Simulation summary

With r2SCAN+rVV10, we obtain for a slab model of the orthorhombic Pca21 Hf0.5Zr0.5O2 (001) surface (free-standing, 6 cation layers) (polar axis c, Hf and Zr in alternate planes, with 2 NH3 taken up on each face per 26 Å² cell, faces named by its polarization as cut) (remark: not checked against measurements; the film left that phase as it relaxed, and what it became depends on the search) a surface excess stress per side of the slab, at right angles to the 5.04 Å cell axis (negative if compressive) of -3.46 N/m and a magnitude of the shear component of the excess stress per face along the 5.04 Å axis of 0.02 N/m.